Sc₂InN₃ [I4/mmm], +2.25% (001) biaxial strain, out-of-plane dimension fixed by GW (G0W0 from HSE06) => calculated bandgap 1.71 eV